cubic ZnIn2Se4 [No. 227] by r2SCAN meta-GGA => ΔE (vs. Aem2 phase) 32.8 meV per atom